Calculated properties

| Formula | Symmetry | Case | Functional | Remark | Result |
|---|---|---|---|---|---|
| Bi3Pb | Cm, #8 | - | rSCAN | doubtful | mean Fermi velocity 7.860 10⁵ m/s |
| HfGeSi4N8 | Pm, #6 | +2.4% (001) biaxial strain, out-of-plane dimension fixed | DFT (PBEsol) | - | mean electron effective mass 0.51 m_e |